Computed values

Formula & Symmetry & Functional & Remark & Result \\
\hline
Na3AcBi2S6 & C2/m & HSE06 & - & calculated min. direct gap 3.18 eV; calculated fundamental gap including spin–orbit effects 2.31 eV; calculated spin-orbit-corrected direct band-gap energy 2.44 eV \\
Zn$_2$Ti$_3$O$_8$ & P6$_3$mc, #186 & HSE06 & - & calculated min. direct gap 4.11 eV; calculated fundamental gap including spin–orbit effects 4.04 eV \\
CoPt(NH3)4(C2O4)2·4H2O & I222 & HSE06 & - & calculated min. direct gap 4.51 eV; calculated fundamental gap including spin–orbit effects 4.20 eV \\
CaTi4(AsO4)6 & R-3 & HSE06 & - & calculated min. direct gap 4.87 eV; calculated fundamental gap including spin–orbit effects 4.86 eV \\
CsNa2Sb & Pmmn & HSE06 & - & calculated min. direct gap 1.02 eV; calculated fundamental gap including spin–orbit effects 0.92 eV; calculated spin-orbit-corrected direct band-gap energy 0.92 eV \\
CsPmSiO$_4$ & P2$_1$/m, #11 & HSE06 & 4f levels left out & calculated min. direct gap 6.25 eV \\
YBiTe3 & P21/m & HSE06 & - & calculated min. direct gap 1.64 eV; calculated fundamental gap including spin–orbit effects 0.47 eV; calculated spin-orbit-corrected direct band-gap energy 0.77 eV \\
Ba$_2$GeSe$_2$S$_2$ & P2$_1$/m, #11 & r2SCAN+rVV10 & - & calculated min. direct gap 2.18 eV \\
Nb$_{15}$MoO$_{40}$F & C2, #5 & HSE06 & - & calculated min. direct gap 3.45 eV; calculated fundamental gap including spin–orbit effects 3.29 eV \\
C$_{26}$H$_{34}$Br$_4$Ru$_2$ & P$\bar{1}$, #2 & HSE06 & - & calculated min. direct gap 3.47 eV; calculated fundamental gap including spin–orbit effects 3.36 eV \\
C$_{16}$H$_{12}$Ag$_2$N$_8$ & P$\bar{1}$, #2 & HSE06 & - & calculated min. direct gap 3.58 eV; calculated fundamental gap including spin–orbit effects 3.58 eV \\
BaSrMgWO$_6$ & F$\bar{4}$3m, #216 & HSE06 & - & calculated min. direct gap 4.40 eV; calculated fundamental gap including spin–orbit effects 4.32 eV; calculated spin-orbit-corrected direct band-gap energy 4.39 eV \\
Tl2AcScTe4 & P2/m & HSE06 & - & calculated min. direct gap 1.05 eV; calculated fundamental gap including spin–orbit effects 0.66 eV; calculated spin-orbit-corrected direct band-gap energy 0.92 eV \\
Fr5Ce2F12 & C2/m & HSE06 & - & calculated min. direct gap 0.16 eV \\
SrCO$_3$ & C2/m, #12 & r²SCAN & - & calculated min. direct gap 5.01 eV \\
Ca$_3$NiP$_2$ & Pnma, #62 & HSE06 & - & calculated min. direct gap 0.52 eV; calculated fundamental gap including spin–orbit effects 0.44 eV; calculated spin-orbit-corrected direct band-gap energy 0.52 eV \\
KTlCdSe$_2$ & C2/m, #12 & HSE06 & - & calculated min. direct gap 2.14 eV; calculated fundamental gap including spin–orbit effects 1.86 eV; calculated spin-orbit-corrected direct band-gap energy 2.05 eV \\
CsAgThSe3 & Cmcm & HSE06 & - & calculated min. direct gap 2.84 eV; calculated fundamental gap including spin–orbit effects 2.73 eV; calculated spin-orbit-corrected direct band-gap energy 2.80 eV \\
TlZnScF$_6$ & Imma, #74 & HSE06 & - & calculated min. direct gap 6.04 eV; calculated fundamental gap including spin–orbit effects 5.76 eV; calculated spin-orbit-corrected direct band-gap energy 5.76 eV \\
CsReCl4 & Ama2 & HSE06 & - & calculated min. direct gap 1.83 eV; calculated fundamental gap including spin–orbit effects 1.75 eV; calculated spin-orbit-corrected direct band-gap energy 1.75 eV \\
BaSr$_2$RhO$_6$ & P2$_1$/c, #14 & HSE06 & - & calculated min. direct gap 1.54 eV \\
Rb$_6$H$_4$Se & Cmcm, #63 & HSE06 & - & calculated min. direct gap 3.11 eV; calculated fundamental gap including spin–orbit effects 3.07 eV \\
Na2PdSeS & Cmc21 & HSE06 & - & calculated min. direct gap 2.36 eV; calculated fundamental gap including spin–orbit effects 1.75 eV \\
AgTeOF3 & P42/n & HSE06 & - & calculated min. direct gap 4.56 eV; calculated fundamental gap including spin–orbit effects 4.48 eV; calculated spin-orbit-corrected direct band-gap energy 4.48 eV \\